{"compound": "dissociation of adsorbed OH into adsorbed H and O on Si-terminated NiSi2(111)", "method": "optB88-vdW//rev-vdW-DF2", "remark": "not checked against measurements", "reaction energy with each species adsorbed separately [eV]": 0.68}
{"compound": "the reaction Al(CH3CH(CH3)O)I* → AlI* + CH3CH(CH3)O* on Al-terminated Al3Ti(110)", "method": "RPBE//rev-vdW-DF2", "remark": "this method puts whole depositions too far uphill", "reaction energy with each species adsorbed separately [eV]": 0.42}
{"compound": "bare Mo(110) slab", "system": "reaction HfCl4 → HfCl4* (between the inhibitors) at a full inhibitor layer of (dimethylamino)trimethylsilane (bound by SiMe3(NMe2) → SiC5H14N* + ½ H2; 2.0 per nm²), in-plane cell area 1.54 nm²", "method": "rev-vdW-DF2//r2SCAN+rVV10", "remark": "not checked against measurements; the inhibitors move aside, over an unknown barrier", "reaction energy with the products still adsorbed, referenced to the separated reactants [eV]": -1.45}
{"compound": "hydroxylated rutile SnO2(110) with 4.7 terminal OH and 4.7 μ-OH per nm²", "system": "reaction O-H* + (O)2Sn(NMe2)2* → (O)3Sn(NMe2)* + HNMe2 (later ligand exchange; following O-H* + Sn(NMe2)4 → O-Sn(NMe2)3* + HNMe2 and then O-H* + O-Sn(NMe2)3* → (O)2Sn(NMe2)2* + HNMe2; the grafted Sn is bonded to two O of the surface), in-plane supercell area 1.29 nm²", "method": "RPBE//r2SCAN+rVV10", "remark": "not checked against measurements; charge probably enters the slab's conduction band, so it's sensitive to the k-mesh and method; sensitive to the slab's thickness; the proton has already passed before the step; the starting fragment isn't quite the equation's", "ΔE_rxn (adsorbed products, before desorption) [eV]": 1.01, "desorption energy of the gas-phase product [eV]": 0.03}
{"compound": "the reaction Al(hfac)* → Al* + hfac* on Ru(0001)", "system": "hfac: hexafluoroacetylacetonate", "method": "optB88-vdW//rev-vdW-DF2", "remark": "this method puts whole depositions too far uphill", "reaction energy with each species adsorbed separately [eV]": 1.15}
{"compound": "β-Si3N4(0001) with 6.0 NH2 and 6.0 NH per nm²", "system": "reaction N-TaCl4* + NH3 → N-TaCl3(NH2)* + HCl (co-reactant's ligand exchange; following N-H* + TaCl5 → N-TaCl4* + HCl; the grafted Ta is bonded to one N of the surface; one surface proton has also moved), 1.50 nm² cell", "method": "ωB97M-V//r2SCAN+rVV10", "remark": "not checked against measurements; other bonds change too", "ΔE_rxn from the separated reactants to the separated products [eV]": 0.90, "reaction energy to the adsorbed product state, referenced to the separated reactants, before desorption [eV]": 0.15, "desorption energy of the gas-phase product [eV]": 0.75}
{"compound": "SiBr3* dissociation to SiBr2* + Br* over the hexagonal MoSi2(10-11) surface with Si termination", "method": "rev-vdW-DF2", "remark": "not checked against measurements; the surface itself rearranges", "reaction energy with each species adsorbed separately [eV]": -0.94}
{"compound": "reaction TiCpCl2* → TiCl2* + (Cp)* on Si-terminated C54-TiSi2(111)", "method": "optB88-vdW//rev-vdW-DF2", "remark": "this method puts whole depositions too far uphill; the surface itself rearranges", "reaction energy with each species adsorbed separately [eV]": 0.41}
{"compound": "p-OSG (SiCOH) with 2 CH3 per 3 Si (cell composition Si27C18O45H54)", "system": "reaction Si-CH3 + NH3 → Si-NH2 + CH4 of one molecule with one Si-CH3 bond, scission of a representative 1.84 Å bond, with 3 O and 1 C around the attacked silicon and 3 H and 1 Si around the leaving carbon, whose other bonds lie 109°, 111° and 112° from it", "method": "rev-vdW-DF2 on r2SCAN+rVV10 geometries", "remark": "the same calculation in r2SCAN+rVV10 missed its lab check on reaction energies; the glass is a bond-switching model", "overall reaction energy from the separated molecule and glass to the reacted glass and gaseous by-product (negative if exothermic) [eV]": -0.60}
{"compound": "the reaction EtCpH* → (EtCp)* + H* on Ru/Si-terminated CsCl-type RuSi(110)", "system": "EtCpH: 1-ethylcyclopentadiene", "method": "optB88-vdW//rev-vdW-DF2", "remark": "not checked against measurements", "reaction energy with each species adsorbed separately [eV]": 0.20}
{"compound": "AlN(0001) with 75% of the surface Al atoms bearing NH2 and 25% bearing NH3", "system": "reaction N-H* + RuCp2 → N-Ru(C5H5)* + CpH (RuCp2 = bis(cyclopentadienyl)ruthenium), in-plane cell area 1.00 nm²", "method": "HSE06-D3(BJ)//r2SCAN+rVV10", "remark": "not checked against measurements; the gaseous product is hardly bound there; the polar slab has an unscreened field", "reaction energy with the products still adsorbed, referenced to the separated reactants [eV]": 3.14}
{"compound": "bare W(110) slab", "system": "reaction Hf(NO3)4 → HfN4O12* (with its ring open) at a full inhibitor layer of bis(dimethylamino)dimethylsilane (bound by SiMe2(NMe2)2 → SiC4H12N* + C2H6N*; 1.3 per nm²), less one molecule per cell,, in-plane cell area 1.48 nm²", "method": "rev-vdW-DF2//r2SCAN+rVV10", "remark": "not checked against measurements; a product has no bond to the surface, and might desorb; other bonds change too", "reaction energy with the products still adsorbed, referenced to the separated reactants [eV]": -17.50}
{"compound": "reaction Ta(N(CH3)2)2(NH)* + H* → Ta(N(CH3)2)(NH)* + HN(CH3)2* on N-terminated ε-TaN(10-11)", "method": "r2SCAN+rVV10//rev-vdW-DF2", "remark": "this method puts whole depositions too far uphill", "reaction energy with each species adsorbed separately [eV]": 1.32}
{"compound": "amorphous Ta2O5 with 4.7 OH per nm²", "system": "reaction O-H* + Ru(EtCp)2 → O-Ru(EtCp)* + EtCpH (Ru(EtCp)2 = bis(ethylcyclopentadienyl)ruthenium) at a full inhibitor layer of acetylacetone (enol) (bound by Hacac + OH* → C5H7O2* + H2O; 3.1 per nm²), 1.27 nm² cell", "method": "r2SCAN+rVV10", "remark": "not checked against measurements; one patch of a glass that a learned potential made; the slab has a lower form", "reaction energy with the products still adsorbed, referenced to the separated reactants [eV]": 0.98, "ΔE_rxn (separated reactants → separated products) [eV]": 1.37}
{"compound": "dissociation of adsorbed CH3CH into adsorbed CH3C and H on Co(0001)", "method": "r2SCAN+rVV10//rev-vdW-DF2", "remark": "not checked against measurements", "reaction energy with each species adsorbed separately [eV]": -0.49}
{"compound": "the reaction CH3CC* → CH2CC* + H* on Al/Co-terminated CoAl(110)", "method": "rev-vdW-DF2", "remark": "not checked against measurements", "reaction energy with each species adsorbed separately [eV]": 0.12}